formula & symmetry & theory & result \\
\hline
hexagonal O2 Sr1 & P6$_{3}$/mmc & HSE & computed direct band gap 4.14 eV; computed E$_{g}$^SOC 4.12 eV \\
monoclinic Cu2 F6 Fe1 & C2/c & HSE & computed direct band gap 2.11 eV; mass density 3.39 g/cm3 \\